Calculated properties

Compound, Space group, System, Method, Remark, Surface formation energy [J m⁻²]
CrIr5, Cmmm, "(010) facet, 22.7 Å slab", mBEEF, doubtful: it includes the strain energy of another functional's geometry, 3.05
HfZrGe2, Pmc21, "(010) surface, 10.7 Å film", r2SCAN+SOC, doubtful: it includes the strain energy of another functional's geometry, 2.20
Zr3Al2, P42/mnm, "(100) surface, 3.8 Å film", r²SCAN, -, 2.02
BaCu2Al, P63/mmc, "(10-10) facet, 7.4 Å slab", optPBE-vdW, doubtful: it includes the strain energy of another functional's geometry, 1.02
AlHfNbO6, P42nm, "(100) surface, 7.0 Å film", HISS+SOC, doubtful: it includes the strain energy of another functional's geometry, 1.35
RhCo2Al4, R-3m, "(10-11) facet, 10.4 Å slab", GGA-PBEsol, -, 2.20
YCu3Ga2, P63/mmc, "(10-10) facet, 10.6 Å slab", HISS, doubtful: it includes the strain energy of another functional's geometry, 1.58
NbAu2Ag, P4/mmm, "(110) surface, 4.1 Å film", PET-OMat-S (machine-learned potential), -, 1.28
ScRh3, Pm-3m, "(111) facet, 9.0 Å slab", r²SCAN, -, 1.98
VMo2, Cmcm, "(110) facet, 12.0 Å slab", r2SCAN+SOC, -, 3.49
LiTl2TiCl6, P-3m1, "(10-10) facet, 11.9 Å slab", r²SCAN, -, 0.09
lutetium sesquitelluride, Fddd, "(001) facet, 18.9 Å slab", r2SCAN+rVV10, -, 0.55